Formula & Symmetry & Method & Long-wavelength refractive index & Optical permittivity ε_opt & Refractive index at 589 nm & Double refraction at long wavelengths & Optical anisotropy Δn (589 nm) & Energy at which direct absorption first reaches 1 per micrometre [eV] \\
\hline
HfTiIr₂Sb₂ & Pm & r²SCAN shifted to the HSE06 gap & 3.70 & 13.7 & 4.34 & 0.009 & 0.030 & 2.38 \\